formula  case  method  remark  principal ⁵¹V hyperfine value (smallest in size) [MHz]  principal ⁵¹V hyperfine value (middle in size) [MHz]  principal ⁵¹V hyperfine value (largest in size) [MHz]  core-polarization part of the isotropic ⁵¹V hyperfine coupling [MHz]
4H-SiC  vanadium replacing Si neighboring a C interstitial, 4H polytype, charge 0, spin 1/2, on the quasi-cubic site of Si, about Cs symmetry, nucleus: V with 5 C at 1.87 to 2.04 Å, part of the defect and with the most spin  HSE06  transition-metal guests' couplings missed their lab check; the orbital term is left out, and may be large  4.32  -7.41  -187  -195